Computed values

formula  case  functional  Ba partial atomic charge (IAO) [e]  H2SiO4 ligand group charge from intrinsic atomic orbital analysis [e]  ⟨q_IAO⟩ of the H₂O ligands [e]  highest IAO charge on any H atom [e]
aqueous [Ba(H2SiO4)(H2O)8] complex  distorted capped square antiprismatic, singlet, ligand bound by 1 O, protonated at O ×2; ligand, in any protonation state: silicate  ωB97M-V/SMD//B3LYP-D4 with no outer waters  1.83  -1.60  -0.03  0.423